Mn3Al10 (P6_3/mmc, #194)
functional: r2SCAN meta-GGA
formation energy: -0.2 eV per atom